First-principles data

YInSnBr₆ in P312 was studied in r2SCAN+rVV10, where its m_e* equals 1.60 m₀. Tl3USb3S8 in R-3m was studied in r2SCAN+rVV10, where its m_e* equals 0.23 m₀. Within r²SCAN, Sr2GeF8 in C2/m is found to have a m_e* of 0.69 m₀. Within r²SCAN, CaCu₂O₄ in Pbcm is found to have a m_e* of 1.20 m₀. Within r²SCAN, GaCr₃TiSe₈ in R3m is found to have a m_e* of 0.51 m₀. PaPuO6 in I4/m was studied in r²SCAN, where its m_e* equals 8.70 m₀. Within r²SCAN, RbNa2MnH6 in P21/c is found to have a m_e* of 1.80 m₀. Within r2SCAN+U, RbTiF₄ in Cmcm is found to have a m_e* of 24.00 m₀. Na₂Mn(SO₄)₂ in C2/c was studied in r2SCAN+U, where its m_e* equals 0.58 m₀. Ce₃CdAlS₇ in P6₃ was studied in r²SCAN, where its m_e* equals 41.00 m₀. CsMgF₃ in Pm3̄m was studied in r²SCAN, where its m_e* equals 0.45 m₀. Within r2SCAN+rVV10, KLaVS₄ in P1̄ is found to have a m_e* of 3.80 m₀. SrZn₂Cl₆ in C2/c was studied in r2SCAN+rVV10, where its m_e* equals 0.47 m₀. Sr₄AlRuO₈ in Cmmm was studied in r²SCAN, where its m_e* equals 7.10 m₀. Within r²SCAN, HgVTeO₆ in C2/c is found to have a m_e* of 3.10 m₀. FrNiBr3 in P63/mmc was studied in r2SCAN+U+rVV10, where its m_e* equals 7.90 m₀. Within r2SCAN+rVV10, SiSe₂ in Cmc2₁ is found to have a m_e* of 0.31 m₀. Within r2SCAN+rVV10, C₁₆H₁₄Br₂N₂ in P2₁/c is found to have a m_e* of 14.00 m₀. K₂ReO₃ in P6₃/mcm was studied in r²SCAN, where its m_e* equals 23.00 m₀. Within r²SCAN, IrPTe in P2₁3 is found to have a m_e* of 0.74 m₀. Within r²SCAN, K2Tl4O7 in P-31m is found to have a m_e* of 0.22 m₀. Ba2CdPuS5 in Cmc21 was studied in r2SCAN+rVV10, where its m_e* equals 12.00 m₀. BiCrSnO6 in P42nm was studied in r2SCAN+U, where its m_e* equals 0.32 m₀. Within r²SCAN, M'-type TbTaO₄ is found to have a m_e* of 1.80 m₀.